DFT-PBE predicts that a neutral copper monovacancy in low-temperature orthorhombic La₂CuO₄ (supercell size: 28 atoms) (remark: doubtful) has an electronic DOS in a window of about ±0.4 eV centered on the Fermi energy of 0.170 states/eV per atom.
DFT-PBEsol predicts that neutral nickel on the platinum site in Fe₆PtNi in P4/mmm, #123 (supercell size: 32 atoms) has an electronic DOS in a window of about ±0.4 eV centered on the Fermi energy of 1.021 states/eV per atom, a degree of spin polarisation around EF of -47.98 %, a net spin magnetisation per cell of 68.17 μ_B and a highest spin magnetic moment among all atomic sites of 2.701 μ_B.
r²SCAN+rVV10 gives a free-standing 2D crystal of TaMoSe₃S an electronic DOS in a window of about ±0.4 eV centered on the Fermi energy of 0.422 states/eV per atom and a mixing enthalpy ΔH_mix with respect to TaMoSe₄ and TaMoS₄ in the same 2D structure of -10.79 meV per atom.
r²SCAN+D3(BJ) gives P substituting for S in SnPtSSe3 in P3m1 (1 in 4) an electronic DOS in a window of about ±0.4 eV centered on the Fermi energy of 0.146 states/eV per atom.
DFT-PBEsol gives Hf₄Zr₂C₅N in Pm, #6 an electronic DOS in a window of about ±0.4 eV centered on the Fermi energy of 0.162 states/eV per atom and a mixing energy relative to Hf₂ZrN₃ and Hf₂ZrC₃ in the P2/m structure of -35.09 meV per atom.
PW91 predicts that Mn substituting for Ru in Ru2CoNiAl4 in R-3m (1 in 8) has an electronic DOS in a window of about ±0.4 eV centered on the Fermi energy of 0.329 states/eV per atom, a net spin magnetisation per cell of 0.000 μ_B and a highest spin magnetic moment among all atomic sites of 0.000 μ_B.
PBE+D3 predicts that a neutral H interstitial in Al3In in R-3m (under -1.5% of biaxial strain in the (111) plane, 36-atom cell) has an electronic DOS in a window of about ±0.4 eV centered on the Fermi energy of 0.423 states/eV per atom.
DFT-PBE predicts that vanadium substituting for titanium in Ti₂CN in R3̄m, #166 (site fraction 1/14) has an electronic DOS in a window of about ±0.4 eV centered on the Fermi energy of 0.332 states/eV per atom.
DFT-PBEsol gives Hf₈AlGe₃ in P422, #89 an electronic DOS in a window of about ±0.4 eV centered on the Fermi energy of 0.535 states/eV per atom.
DFT-PBEsol predicts that tungsten substituting for scandium in rock-salt ScN in Fm3̄m, #225 (site fraction 1/16) has an electronic DOS in a window of about ±0.4 eV centered on the Fermi energy of 0.170 states/eV per atom.
PBE+D3(BJ) gives sulfur substituting for bromine (site 3 of 3) in ordered RuCl₀.₅Br₂.₅ in Amm2, #38 (20% S substitution) an electronic DOS in a window of about ±0.4 eV centered on the Fermi energy of 0.682 states/eV per atom.
DFT-r2SCAN gives WPt2 in Immm an electronic DOS in a window of about ±0.4 eV centered on the Fermi energy of 0.493 states/eV per atom.